Calculated properties

Compound	Space group	Method	Energy of mixing from Rb2SrCd2S4 and K2SrCd2S4 in the C2/m structure [meV/atom]
KRbSrCd2S4	Cm	SG4	0.739